Formula	Symmetry	Theory	Remark	Formation energy [eV/atom]
ordered Zn$_{0.125}$Cd$_{0.875}$S$_{0.25}$Se$_{0.5}$Te$_{0.25}$	Imm2	r2SCAN+rVV10	doubtful: it includes the strain energy of another functional's geometry	-0.6
ordered In$_{0.2}$Al$_{0.8}$P$_{0.8}$As$_{0.2}$	R3m	optB86b-vdW	doubtful: it includes the strain energy of another functional's geometry	-0.5
Pt10SeS7	P1	DFT-r2SCAN	-	-0.4
MnFe$_4$Ni$_2$Ga	Amm2	DFT-r2SCAN	doubtful	0.0